Relaxed structures from a DFT study of ZnI adsorbed on Cu(111)

They can include metastable forms and reference structures, such as a clean host or a free molecule. Learned potentials proposed many of the starting structures, and made any amorphous part.

A slab (Cu64IZn), relaxed in rev-vdW-DF2 with the first 32 atoms held:
66
Lattice="10.2041 0 0 -5.102 8.837 0 0 0 25" pbc="T T F"
Cu 1.276 0.736 6
Cu 3.826 0.736 6
Cu 6.378 0.736 6
Cu 8.929 0.736 6
Cu 0 2.946 6
Cu 2.551 2.946 6
Cu 5.102 2.946 6
Cu 7.653 2.946 6
Cu -1.276 5.155 6
Cu 1.275 5.155 6
Cu 3.826 5.155 6
Cu 6.378 5.155 6
Cu -2.551 7.364 6
Cu 0 7.364 6
Cu 2.551 7.364 6
Cu 5.102 7.364 6
Cu 0 0 8.083
Cu 2.551 0 8.083
Cu 5.102 0 8.083
Cu 7.653 0 8.083
Cu -1.276 2.209 8.083
Cu 1.275 2.209 8.083
Cu 3.826 2.209 8.083
Cu 6.378 2.209 8.083
Cu -2.551 4.418 8.083
Cu 0 4.418 8.083
Cu 2.551 4.418 8.083
Cu 5.102 4.418 8.083
Cu -3.827 6.628 8.083
Cu -1.276 6.628 8.083
Cu 1.276 6.628 8.083
Cu 3.826 6.628 8.083
Cu -0.034 1.492 10.15
Cu 7.619 1.493 10.15
Cu -1.31 3.706 10.146
Cu -2.584 5.919 10.143
Cu -0.039 5.913 10.146
Cu 2.516 5.911 10.148
Cu 5.067 5.908 10.134
Cu 1.239 8.12 10.148
Cu 2.521 1.507 10.165
Cu 5.062 1.497 10.159
Cu 1.253 3.694 10.172
Cu 3.793 3.698 10.163
Cu 6.328 3.7 10.168
Cu -3.863 8.117 10.155
Cu -1.315 8.125 10.153
Cu 3.796 8.12 10.157
Cu 3.78 0.737 12.212
Cu 6.35 0.745 12.206
Cu 1.223 0.759 12.204
Cu 8.886 0.765 12.22
Cu -0.054 2.971 12.216
Cu 5.086 2.95 12.243
Cu 7.627 2.966 12.211
Cu -1.313 5.18 12.217
Cu 1.212 5.194 12.205
Cu 3.758 5.196 12.178
Cu 6.366 5.186 12.195
Cu -2.591 7.391 12.227
Cu -0.045 7.389 12.215
Cu 2.502 7.392 12.227
Cu 5.061 7.411 12.226
Cu 2.48 2.964 12.27
Zn 5.077 5.955 14.194
I 3.81 3.148 14.611
